crystal, symmetry, functional, result
Mo3Rh3Pd2, No. 71, r²SCAN, small-sphere absorption in water over the 400–700 nm range 6.9 μm²/μm³; small-sphere absorption in water over the 700–1350 nm range 2.6 μm²/μm³
Ti2TaIr, No. 40, r²SCAN, volume per atom 16 Å3/atom